cadmium gallium carbide (Cd3GaC) (Pm-3m, No. 221) was studied in DFT-LDA, where its density of states within about 0.2 eV of the Fermi level equals 0.372 states/eV per atom, its shear modulus (Hill average) equals 13.68 GPa, its Young's modulus (Hill average) equals 38.86 GPa, its elastic constant C11 equals 100.3 GPa, its elastic constant C12 equals 71.58 GPa and its elastic constant C44 equals 13.26 GPa.
intermetallic PtZnAl2 (P-3m1, No. 164) was studied in GGA-PBE, where its density of states within about 0.2 eV of the Fermi level equals 0.448 states/eV per atom and its mean Fermi velocity equals 8.369 10⁵ m/s.
intermetallic LuTbMn4 (F-43m, No. 216) was studied in GGA-PBE (remark: doubtful), where its density of states within about 0.2 eV of the Fermi level equals 1.285 states/eV per atom, its spin polarisation near the Fermi level equals 35.09 % and its largest spin moment on one atom equals 6.927 μB.
Within GGA-PBE, NiPdGeSi (Pmm2, No. 25) (at 4.5 GPa) is found to have a density of states within about 0.2 eV of the Fermi level of 0.308 states/eV per atom and a mean Fermi velocity of 6.165 10⁵ m/s.
Within GGA-PBEsol, intermetallic FePb2 (P4_2/mnm, No. 136) is found to have a density of states within about 0.2 eV of the Fermi level of 0.975 states/eV per atom, a spin polarisation near the Fermi level of -47.29 % and a largest spin moment on one atom of 1.234 μB.
GeCdS2 (P4/mmm, No. 123) was studied in rVV10, where its density of states within about 0.2 eV of the Fermi level equals 0.070 states/eV per atom, its shear modulus (Hill average) equals 36.53 GPa, its Young's modulus (Hill average) equals 92.85 GPa, its elastic constant C11 equals 115.2 GPa, its elastic constant C12 equals 54.77 GPa and its elastic constant C13 equals 32.95 GPa.
intermetallic IrNiCu2 (P4mm, No. 99) was studied in MS2, where its density of states within about 0.2 eV of the Fermi level equals 1.024 states/eV per atom and its mean Fermi velocity equals 2.723 10⁵ m/s.
intermetallic Al2MnCo (P4/mmm, No. 123) was studied in GGA-PBEsol, where its density of states within about 0.2 eV of the Fermi level equals 0.442 states/eV per atom, its mean Fermi velocity equals 3.937 10⁵ m/s, its spin polarisation near the Fermi level equals -7.13 % and its largest spin moment on one atom equals 2.245 μB.
Within revPBE, intermetallic Ag2HgBi (F-43m, No. 216) is found to have a density of states within about 0.2 eV of the Fermi level of 0.640 states/eV per atom and a mean Fermi velocity of 7.506 10⁵ m/s.
Within GGA-PBE, W3GeSi5 (Fmm2, No. 42) (at 2.5 GPa) (remark: doubtful) is found to have a density of states within about 0.2 eV of the Fermi level of 0.101 states/eV per atom.
GaInBAs3 (P3m1, No. 156) was studied in GGA-PBE, where its density of states within about 0.2 eV of the Fermi level equals 0.051 states/eV per atom, its shear modulus (Hill average) equals 35.35 GPa, its Young's modulus (Hill average) equals 89.69 GPa, its elastic constant C11 equals 102.7 GPa, its elastic constant C12 equals 43.13 GPa and its elastic constant C13 equals 34.48 GPa.
BeSiN2 (P-6m2, No. 187) was studied in r2SCAN meta-GGA, where its density of states within about 0.2 eV of the Fermi level equals 0.074 states/eV per atom.
Within GGA-PBE, strontium calcium ruthenium oxide (SrCaRu2O6) (I-42m, No. 121) (-0.5% biaxial strain in the (001) plane) is found to have a density of states within about 0.2 eV of the Fermi level of 0.441 states/eV per atom, a spin polarisation near the Fermi level of -45.07 %, a largest spin moment on one atom of 1.339 μB, an energy relative to the unstrained cell of 0.578 meV/atom and a mean in-plane stress, positive in tension of -1.430 GPa.
Within r2SCAN meta-GGA, ZrTaWN3 (P3m1) (at 20 GPa) is found to have a density of states within about 0.2 eV of the Fermi level of 0.396 states/eV per atom.
Within GGA-PBEsol, CsCl-type GdZn is found to have a density of states within about 0.2 eV of the Fermi level of 0.884 states/eV per atom, a mean Fermi velocity of 3.601 10⁵ m/s, a spin polarisation near the Fermi level of 12.82 % and a largest spin moment on one atom of 7.173 μB.
TiNbMo2N4 (Cm) (at 1.5 GPa) was studied in DFT-LDA, where its density of states within about 0.2 eV of the Fermi level equals 0.447 states/eV per atom.